Simulation summary

formula  symmetry  system  theory  remark  result
(10-10) delafossite CuGaO2 surface  -  4.3-Å-thick slab  DFT (PBEsol)  -  work function 5.48 eV
Ag2 Al1 Co1 F7  #74  neutral fluorine vacancy (V_F) (next to 1 Al), 44 atoms per supercell, pure elements as reference  HSE06 hybrid DFT  doubtful: it includes the strain energy of another functional's geometry  E_form 4.26 eV
Mg1 Rh2  #227  lead-on-magnesium substitution (Pb_Mg), 25% Pb-doped  WC  -  DOS near E_F (about ±0.4 eV) 0.916 states/eV per atom
(111) Br6 Rb2 W1 surface  #225  6.0-Å-thick slab  r²SCAN+SOC  -  DOS near E_F (about ±0.2 eV) 1.071 states/eV per atom
AcZn2PN4  I-42m  O substituting for N, 1 in 16  HSE06 hybrid DFT  -  calculated widest band gap in the vicinity of the Fermi level 2.406 eV; calculated energy gap between occupied and unoccupied states 0.000 eV
Au3 Cu2 In3 Pd1  #189  -  r2SCAN meta-GGA  -  calculated band gap 0.00 eV
Cd1 S2 Se2 Zn3  #8  -  HSE06 hybrid DFT  -  shortest interatomic distance d_min 2.326 Å
(11-20) In2 Mg3 Ni2 surface  #166  11.2-Å-thick slab  HSE06 hybrid DFT  -  DOS near E_F (about ±0.2 eV) 0.339 states/eV per atom
Ge3 La2 Sn1 Zn4  #21  indium-on-germanium substitution (In_Ge) (4-fold site), substitution level 1/9  HSE06 hybrid DFT  doubtful: it includes the strain energy of another functional's geometry  ΔE_sub -0.16 eV
MgSc3Fe8  R3m  neutral Fe vacancy (site 3 of 4), 36-atom cell  DFT (PBEsol)  -  DOS near E_F (about ±0.4 eV) 0.986 states/eV per atom; spin polarization around the Fermi energy -8.83 %; net magnetic moment of the simulation cell (spin only) 29.16 μB; max. atomic spin moment m_s 1.617 μB
Ag1 Cu3  #74  -  DFT (PBEsol)  -  θ_D from elastic constants 316.2 K
orthorhombic BiCrO3  -  antimony-on-bismuth substitution (Sb_Bi), substitution level 1/8  SOGGA  not the ground state  net magnetic moment of the simulation cell (spin only) 24 μB; max. atomic spin moment m_s 2.766 μB